Simulation summary

HSE06 hybrid DFT predicts that BeCdSn2P4 (I-4, tetragonal) has a calculated Eg^dir of 1.59 eV.
HSE06 hybrid DFT predicts that SrMo2O4(AsO4)2 (P2_1/c, monoclinic) has a calculated Eg^dir of 4.43 eV.